Calculated properties

orthorhombic PdHfSi in Pnma, orthorhombic, Pd_Si[0] defect, relative to the pure elements, supercell of 24 atoms by SCAN (remark: doubtful: it includes the strain energy of another functional's geometry) => E_f 1.7 eV
orthorhombic Ir2Ru4MoW in Amm2, orthorhombic, V_Ir[0] defect, relative to the pure elements, supercell of 32 atoms by MACE-MPA-0 (machine-learned potential) => E_f 3.3 eV
Fe2ZnAl in P4/mmm, neutral Zn-on-Fe antisite, 32-atom cell, from the pure elements by r2SCAN+rVV10 (remark: doubtful: it includes the strain energy of another functional's geometry) => E_f 0.3 eV
trigonal Hf6GeAs2 in P31m, trigonal, O_i[0] defect, relative to the pure elements, supercell of 27 atoms by WC (remark: doubtful: it includes the strain energy of another functional's geometry) => E_f -4.1 eV
hexagonal AuZr4N3 in P6_3/mmc, hexagonal, V_Zr[0] defect (6-fold site), relative to the pure elements, supercell of 48 atoms by r2SCAN => E_f 3.5 eV
Mg14CuAl in P-6m2, neutral Al-on-Mg antisite (next to 12 Mg), 48-atom cell, from the pure elements by PBEsol => E_f -0.1 eV
Cs4Ag2PBi in Amm2, neutral Bi-on-Ag antisite, 32-atom cell, from the pure elements by PBEsol => E_f 0.4 eV
Pb5Se3Te2 in Immm, neutral Pb vacancy (site 3 of 3), 30-atom cell, from the pure elements by SCAN (remark: doubtful: it includes the strain energy of another functional's geometry) => E_f 2.1 eV
tetragonal Pd12ScLa3 in P4/mmm, tetragonal, V_Pd[0] defect (site 3 of 5), relative to the pure elements, supercell of 32 atoms by PBEsol => E_f 1.4 eV
orthorhombic AgCa2 in Pnma, orthorhombic, Ca_Ag[0] defect, in the calcium-rich limit, using a cell of 24 atoms by PET-OMat-S (machine-learned potential) => E_f 0.9 eV
Cd6HgSe7 in R3m, neutral Li interstitial, 42-atom cell, from the pure elements by vdW-DF3-opt2 (remark: doubtful: it includes the strain energy of another functional's geometry) => E_f -0.9 eV
Ba4SrIn6 in P-6m2, neutral In vacancy (5-fold site), 33-atom cell, from the pure elements by r2SCAN => E_f 1.2 eV
tetragonal CoIr3La2Si4 in P-4m2, tetragonal, Si_Ir[0] defect (site 1 of 3), relative to the pure elements, supercell of 30 atoms by r2SCAN+rVV10 => E_f 1.9 eV
tetragonal Ni9TiSi2 in P4/mmm, tetragonal, V_Ti[0] defect, relative to the pure elements, supercell of 48 atoms by MACE-MPA-0 (machine-learned potential) => E_f 3.5 eV
TiIrAl5 in P4/mmm, neutral Al vacancy (12-fold site), 28-atom cell, from the pure elements by PET-MAD-S 1.6 (machine-learned potential) => E_f 1.6 eV
tetragonal Ni5AgTe8 in I-4m2, tetragonal, Ag_Te[0] defect (next to 4 Ni), relative to the pure elements, supercell of 28 atoms by HSE06 (remark: doubtful: it includes the strain energy of another functional's geometry) => E_f 1.1 eV
trigonal Ru2Ba3LiO9 in P-3m1, trigonal, Li_i[0] defect, relative to the pure elements, supercell of 30 atoms by LDA (remark: doubtful: it includes the strain energy of another functional's geometry) => E_f -1.6 eV
rhombohedral ordered HgSe0.5Te0.5 in R3m, rhombohedral, Te_Se[0] defect (site 2 of 2), relative to the pure elements, supercell of 32 atoms by PET-OMat-S (machine-learned potential) => E_f 0.0 eV
tetragonal AlTa4Si in P4/mcc, tetragonal, V_Si[0] defect, relative to the pure elements, supercell of 24 atoms by r2SCAN => E_f 3.5 eV
Fe2CoSnN in P4/mmm, neutral N-on-Sn antisite, 30-atom cell, from the pure elements by PBEsol => E_f 2.7 eV
orthorhombic Cu5Pt6As in Immm, orthorhombic, V_Pt[0] defect (next to 1 As, 7 Cu and 4 Pt), relative to the pure elements, supercell of 36 atoms by HSE06 (remark: doubtful: it includes the strain energy of another functional's geometry) => E_f 1.5 eV
Ru2RhCoAl4 in R-3m, neutral Co vacancy, 32-atom cell, from the pure elements by r2SCAN+rVV10 (remark: doubtful: it includes the strain energy of another functional's geometry) => E_f 1.9 eV
La2Pt4AlSi3 in C222, neutral Pt vacancy (site 3 of 3), 30-atom cell, from the pure elements by HSE06 (remark: doubtful: it includes the strain energy of another functional's geometry) => E_f 3.6 eV
orthorhombic Al2InAs3 in Cmc2_1, orthorhombic, Al_As[0] defect (next to 2 Al and 2 In), relative to the pure elements, supercell of 36 atoms by HSE06 (remark: doubtful: it includes the strain energy of another functional's geometry) => E_f 3.8 eV